DFT results

DFT (PBEsol) gives a 4-atom Sn cluster on bare Ge(100), with buckled dimers (p(2×2)) (lowest form found, unreacted with the surface) (remark: the same calculation in r2SCAN+rVV10 missed its lab check; the program warned about an electronic state; the flat form isn't level) a binding energy per atom against free atoms (positive if bound) of 3.69 eV.

TASK predicts that an O vacancy near the interface of HfO$_{2}$/SiO$_{2}$ on the Si(110) substrate (0.1 Å into the amorphous HfO2 from interface 2, the first interface of SiO2 with HfO2, at a site bonded to 2 Hf + 1 Si) (remark: one site in one model; the same calculation in HSE06 missed its lab check) has a transition level above valence band of Si (+1/0) of 0.55 eV.

r²SCAN+rVV10 predicts that single-layer In$_{2}$Se$_{3}$ (α-In$_{2}$Se$_{3}$ prototype) (in a form with sixfold metals and the middle anion off-centre, on its own relaxed lattice) (remark: not checked against measurements) has an energy relative to the polar form of -14.39 meV per 5-atom cell.

r2SCAN meta-GGA predicts that Ti$_{2}$AlN (space group P6$_{3}$/mmc) (MAX-phase structure, in tension along [10-10], other stresses relaxed) has a distance between the Ti-N neighbours that the load stretches most (at 0% tensile strain) of 2.076 Å, a distance between the Ti-N neighbours that the load stretches most (at 1% tensile strain) of 2.087 Å, a distance between the Ti-N neighbours that the load stretches most (at 2.5% tensile strain) of 2.104 Å, a distance between the Ti-N neighbours that the load stretches most (at 5% tensile strain) of 2.136 Å, a distance between the Ti-N neighbours that the load stretches most (at 7.5% tensile strain) of 2.174 Å and a distance between the Ti-N neighbours that the load stretches most (at 10% tensile strain) of 2.213 Å.

rev-vdW-DF2 predicts that Al(CH$_{3}$)$_{3}$* on Al/Rh-terminated RhAl(110) precovered with 15.8 Al*/nm² (1.01 nm² cell) (remark: this method missed its lab check on clean surfaces) has an adsorption energy (negative if bound) of -1.12 eV and a change in adsorption energy from the clean surface (positive if weaker) of 0.35 eV.

rev-vdW-DF2 predicts that Al(Me-amd)Cl2(ads) → AlCl2(ads) + Me-amd(ads) on RuAl(110) (Al/Ru-terminated) (Me-amd: N,N'-dimethylacetamidinate) (remark: this method missed its lab check; the top lies below the separated reactants or products) has an activation barrier from the adsorbed reactant of 0.05 eV and an energy of the transition state relative to the gas-phase reactant of -2.13 eV.

HSE06 ΔSCF on r²SCAN+rVV10 geometries gives an F atom (in FN; bonded to N) of reacted NF3 (split into FN (on O) and 2 × F (on Zn)) on clean wz-ZnO(10$\bar{1}$0) surface (coverage 0.75 per nm²) (remark: not checked against measurements; other products may be lower; less sure, as electrons probably drifted into a level that the hole pulls down) a core-level F 1s binding-energy shift (relative to F bonded to N in gaseous NF3) of -3.88 eV.

r²SCAN-D4//ωB97X-D3(BJ) gives the gas-phase silylation IrCl(CO)3 + SiHCl3 → Ir(SiCl3)(CO)3 + HCl (remark: not checked against measurements) a transition-state enthalpy at 298 K (relative to the separated reactants, singlet path, step 1 of 2) of 37.8 kJ/mol.

DD-PBE0 on HSE06 geometries predicts that a gold–chromium defect pair (Au$_{Si}$–Cr$_{i}$) in silicon (Si) (charge +1, spin 1, about C3v symmetry, nucleus: Si with 3 Si at 2.35 to 2.40 Å, 1 Au at 2.49 Å and 1 Cr at 2.72 Å, 2.72 Å from the atom with the most spin, mean of 3 alike) (remark: may be spin-contaminated; the isotropic part lacks core polarization) has an isotropic ²⁹Si hyperfine coupling a of 44.7 MHz and an axial ²⁹Si hyperfine coupling b (A∥ = a + 2b) of 9.59 MHz.

r2SCAN meta-GGA gives an O atom (bonded to 2 In and 1 Ga; 3.41 Å from the defect) at two interstitial H from a split H2 (charge 0; as one H on metal and a hydroxyl; the metals nearest to either H are In at 1.9 Å, In at 2.4 Å, Ga at 2.4 Å, In at 2.5 Å and In at 2.9 Å) in amorphous In-Ga-O with In:Ga = 3:1 (remark: such values missed their lab check; a learned potential made the glass) a quadrupole coupling C_Q of ¹⁷O of 5.00 MHz and a field-gradient asymmetry η of 0.09.

DD-RSH-CAM gives La on Ga's site in ZnInGaO4 (space group R3m) (remark: less sure for a partly filled d or f shell; the carriers may be the host's own; a charge may not be stable; the host's gap may be too wide) a transition level above valence band (+2/+1) of 0.99 eV and a transition level below conduction band (+2/+1) of 3.50 eV.

LAK on r²SCAN geometries predicts that an O atom (bonded to 2 Ga and 1 Zn; 2.58 Å from the defect) at an O vacancy holding one H (charge +1; as H on metal; the missing O was bonded to 3 Ga; nearest metals Ga at 1.6 Å, Ga at 1.9 Å, Ga at 2.3 Å, Ga at 3.2 Å and Ga at 3.6 Å) in amorphous Ga-Zn-O with Ga:Zn = 5:1 (remark: such values missed their lab check; a learned potential made the glass; includes a lasting rearrangement of the glass) has a quadrupole coupling C_Q of ¹⁷O of -3.07 MHz.

PBE0-D3(BJ) on r²SCAN+rVV10 geometries gives the reaction Si-N + HBr → Si-Br + H-N of one molecule with one Si-N bond in a-SiOCN containing 11 at.% H (Si$_{40}$O$_{40}$N$_{18}$C$_{10}$H$_{14}$ cell) (at one 1.78 Å bond picked as typical, with the attacked Si bonded to 1 O, 2 N and 1 C, and the leaving N to 3 Si at angles of 109° and 126° to the bond) (remark: barely checked against measurements; the glass is a bond-switching model; probably about 0.2 eV too low, to judge by coupled cluster on molecules; the attacked bond doesn't fully break) a transition-state energy (relative to the free gas and the empty glass) of 1.33 eV and an activation barrier (from the molecule's lowest state beside the bond) of 1.96 eV.

PBEsol on r²SCAN geometries gives gold diffusing by the vacancy mechanism in zirconium carbide (ZrC) (space group Fm$\bar{3}$m) (on Zr's site, paired with a vacancy of Zr, rich limits set by the pure elements or spontaneous vacancies, ignoring other compounds) (remark: the same calculation in r2SCAN missed its lab check; an upper bound; a lower path may be missing; diffusion in real samples may be far faster) an activation energy of diffusion with equilibrium vacancies (Zr-rich) of 9.22 eV and an activation energy of diffusion with equilibrium vacancies (C-rich) of 8.26 eV.

RPBE//rev-vdW-DF2 predicts that the reaction RhO(chd)* → Rh(chd)* + O* on Rh(100) (chd: 1,3-cyclohexadiene) (remark: this method puts whole depositions too far uphill) has a reaction energy (each species adsorbed separately) of -0.11 eV.

r2SCAN meta-GGA gives an O atom (bonded to 2 Ga and 1 Zn at 1.88 to 1.96 Å) in amorphous indium gallium zinc oxide with an atomic ratio of In:Ga:Zn = 2:1:3 (defect-free, quenched sample 3) (remark: such values missed their lab check; a learned potential made the glass) a quadrupole coupling C_Q of ¹⁷O of 5.02 MHz and a field-gradient asymmetry η of 0.32.